Computed values

Zn_2 on clean Ta-terminated θ-TaN(0001), lowest flat-lying form / DFT (PBEsol) / shortest Zn-Zn distance in the cluster 2.83 Å / nearest-neighbour distance to surface Ta 2.62 Å / net Bader charge of the cluster -0.41 e / ms of the cluster (Hirshfeld, net) 0.0 μB / cluster–support adhesion energy, E_adh (gas-phase cluster fixed in the adsorbed geometry as reference, positive for binding) 3.96 eV